First-principles data

Compound & Space group & System & Method & Remark & Result \\
\hline
Mo$_3$Rh & Pm$\bar{3}$n & - & LAK & - & computed electronic band gap 0.0 eV \\
Rb2Au6SiGe & R3m & - & PET-OMat-S (machine-learned potential) & - & c$_{44}$ 5.44 GPa; largest normal-mode wavenumber at the simulation cell's Brillouin-zone center 298.4 1/cm; enthalpy of mixing ΔH$_{mix}$ from the R3m end members RbAu$_3$Si and RbAu$_3$Ge -1.681 meV atom⁻¹; ν$_H$ 0.402; v$_L$ (polycrystal) 2.687 km s⁻¹; polycrystalline transverse sound velocity 1.090 km s⁻¹ \\
MgSbAs & I2$_1$2$_1$2$_1$ & - & GGA-PBEsol & - & orientationally averaged effective hole mass (harmonic average) 0.258 m0; G$_{VRH}$ 14.50 GPa; Young's modulus (Voigt–Reuss–Hill average) 37.89 GPa; largest normal-mode wavenumber at the simulation cell's Brillouin-zone center 280.4 1/cm; enthalpy of mixing ΔH$_{mix}$ from the I4122 end members MgAs$_2$ and MgSb$_2$ -1.608 meV atom⁻¹; ν$_H$ 0.307 \\
Cd$_5$HgSe$_2$Te$_4$ & C2 & - & GGA-PBEsol & - & ΔE$_f$ -0.4 eV/atom \\
Ta$_3$W$_2$Cu & P4/mmm & - & HSE & - & atomic volume 16 Å3/atom \\
ordered Cd$_{0.2}$Zn$_{0.8}$Se$_{0.2}$Te$_{0.8}$ & R3m & (10$\bar{1}$0) plane strained biaxially by +1.2% & HSE & - & computed electronic band gap 1.1 eV \\
Zr$_2$HfN$_3$ & Immm & - & r²SCAN & - & electron-phonon resistivity at 300 K 17 micro-ohm cm \\
NiGeO3 & R3c & - & r²SCAN & not the ground state & atomic volume 9 Å3/atom \\